PBEsol on r2SCAN geometries run on Ta atom inserted into amorphous Ru72B28, atom relaxed after insertion at the largest voids, unweighted mean over sites (remark: the same calculation in r2SCAN missed its lab check; a learned potential made the glass; other atoms move most in some hops; some hops end in hardly any well; single hops understate the barrier to diffusion) finished: minimum migration energy for one hop = 2.31 eV
ωB97X-D3(BJ) run on the gas-phase protolysis RhF6 + (CH3)3CNH2 → Rh((CH3)3CNH)F5 + HF (remark: a species has a lower, rearranged form; a species is a high-lying quartet, not what would really form) finished: Rh-N bond length in the first product (bond formed by the reaction) = 2.03 Å, Mayer's bond order for the new rhodium-nitrogen bond in the first-listed product = 0.60, Rh Hirshfeld charge (first product) = 0.86 e
r2SCAN run on Ti-substituted InGaZnO4 (R3m, 25% of the Zn sublattice, 3.1×10²¹ cm⁻³), separate Ga and Zn layers, neutral dopants (periodic supercell), pristine r2SCAN lattice, site symmetry Cs (remark: not checked against measurements; another form is close in energy, and other methods may prefer it) finished: mean stress-free linear lattice strain = 0.639 %, Δc/c upon cell relaxation = 0.476 %, linear strain transverse to c on releasing the cell constraint = 0.721 %, lattice strain Δa/a0 normalised by the number of dopant atoms per unit volume = 2.08 Å^3, theoretical ΔEg from dopant-induced strain only = -0.070 eV
RPBE run on Al/W(110) (single adatom, 3% biaxial compression) (remark: not checked against measurements) finished: lowest-barrier direction's hop activation energy = 0.499 eV
DD-RSH-CAM run on Si2CN4 (Aea2), Cr dopant on a Si site (remark: less sure for a partly filled d or f shell; the carriers may be the host's own; a charge may not be stable; this method missed its lab check) finished: (-/2-) charge transition level above the VBM = 4.93 eV, (-/2-) charge transition level below the CBM = 2.53 eV
r2SCAN+rVV10 run on fluorinated α-Al2O3(0001), with 10.2 F per nm², ligand transfer F* + Al(CH3)3 → CH3* + AlF(CH3)2, which hands CH3 to a top Al atom (originally bonded to 2 O and 2 F; already with 1 CH3 in place of as many F), 1.37 nm² cell (remark: not checked against measurements; the starting surface has a lower form) finished: adsorption energy of the unreacted molecule (negative = exothermic) = -1.40 eV
LC-ωPBE-D3(BJ)/SMD//B3LYP-D4 run on H3PO4-driven Si-O bond rupture in SiF-O at a corner of the triangular prism Si6O9, along the edge between its two triangles, with H on the other corners, in water (cluster model of SiO2), 3 additional explicit water molecules, 1 M etchant, associative mechanism (remark: this method missed its lab check) finished: relative free energy of the product complex (PC) at 25 °C, with the sum of the isolated reactants set to zero = 26.3 kJ mol⁻¹
PBEsol run on hydroxylated monoclinic HfO2(-111) slab carrying 2.3 bridging and 2.3 terminal OH groups per square nanometer, band of the C-C stretch of CH3 bonded to C (mixed with the rock of CH3 bonded to C; skeletal bend at S bonded to C and two Hf; the higher in wavenumber of 2 such; one mode per cell) at the reacting site after the step OH* + EtSH → SEt* + H2O, A_cell = 1.3 nm² (remark: such values missed their lab check in r2SCAN+rVV10; the product may have lower forms) finished: harmonic vibrational wavenumber ν̃ = 1048 cm-1